[LDA] samarium-doped Hf0.5Zr0.5O2, antipolar orthorhombic phase (Pbca), 18.8% of cation sites doped, 4.69% of oxygen sites vacant as compensation, stress-free, one quasi-random Hf13Zr13Sm6O61 cell (remark: not checked against measurements; the antipolar phase is strongly distorted): shortest edge of the pseudocubic cell = 5.075 Å, middle edge of the pseudocubic cell = 5.111 Å, longest edge of the pseudocubic cell = 5.190 Å
[GGA-PBEsol] P42/nmc Hf0.5Zr0.5O2 containing 6.25% uncompensated V_O per O site, stress-free, one quasi-random Hf16Zr16O60 cell (remark: not checked against measurements): shortest edge of the pseudocubic cell = 5.044 Å, middle edge of the pseudocubic cell = 5.052 Å, longest edge of the pseudocubic cell = 5.147 Å
[r2SCAN+rVV10] non-polar orthorhombic (Pbcn) HfO2 with Zr on 75% of the cation sites, with the dopants filling adjacent cation planes in turn, normal to the polar phase's b axis, stress-free, Zr24Hf8O64 cell: shortest edge of the pseudocubic cell = 4.980 Å, middle edge of the pseudocubic cell = 5.201 Å, longest edge of the pseudocubic cell = 5.675 Å
[r²SCAN] lanthanum-doped Hf0.5Zr0.5O2, antipolar orthorhombic phase (Pbca), 6.25% of cation sites doped, 1.56% of oxygen sites vacant as compensation, clamped to the polar phase's (111) plane at +1% biaxial strain, in its own lowest orientation, one quasi-random Hf15Zr15La2O63 cell (remark: not checked against measurements): shortest edge of the pseudocubic cell = 5.080 Å, middle edge of the pseudocubic cell = 5.138 Å, longest edge of the pseudocubic cell = 5.302 Å
[r2SCAN+rVV10] aluminum-doped Hf0.5Zr0.5O2 in the polar Pca2_1 phase, Al on 6.25% of cation sites with compensating V_O on 1.56% of O sites, clamped to the polar phase's (001) plane at -1% biaxial strain, in its own lowest orientation, one quasi-random Hf15Zr15Al2O63 cell (remark: not checked against measurements): shortest edge of the pseudocubic cell = 4.969 Å, middle edge of the pseudocubic cell = 5.081 Å, longest edge of the pseudocubic cell = 5.188 Å
[r²SCAN] antipolar orthorhombic (Pbca) HfO2 with In on 6.25% of the cation sites and compensating vacancies on 1.56% of the O sites, stress-free, one quasi-random Hf30In2O63 cell (remark: not checked against measurements): shortest edge of the pseudocubic cell = 5.022 Å, middle edge of the pseudocubic cell = 5.066 Å, longest edge of the pseudocubic cell = 5.237 Å
[GGA-PBEsol] P42/nmc Hf0.5Zr0.5O2 containing 1.56% uncompensated V_O per O site, clamped to the polar phase's (111) plane at +2% biaxial strain, in its own lowest orientation, one quasi-random Hf16Zr16O63 cell (remark: not checked against measurements; the tetragonal cell is distorted, and is tetragonal only on average): shortest edge of the pseudocubic cell = 5.086 Å, middle edge of the pseudocubic cell = 5.091 Å, longest edge of the pseudocubic cell = 5.220 Å
[r²SCAN] P42/nmc HfO2 with 50 cation% Zr layered plane by plane into adjacent cation planes normal to the polar phase's c-axis, stress-free, Hf16Zr16O64 cell: shortest edge of the pseudocubic cell = 5.075 Å, middle edge of the pseudocubic cell = 5.075 Å, longest edge of the pseudocubic cell = 5.213 Å